First-principles data

DFT-PBEsol predicts that Cl4Cs6O (space group No. 167) (+0.8% uniaxial strain parallel to [11-20]) has a mean transverse strain of -0.200 %.

rVV10 predicts that GeBi3SbS7 (space group P3m1) has a hole mass (harmonic mean over directions) of 0.384 m_e.

DFT-PBE gives ordered Hf0.5Ti0.5C (space group No. 65) (remark: doubtful) a mean Fermi velocity of 5.993 10⁵ m/s.

Stillinger-Weber (force field) gives Hg2S2SeZn (space group No. 119) (remark: without LO-TO splitting) a highest zone-center phonon of 429 cm⁻¹.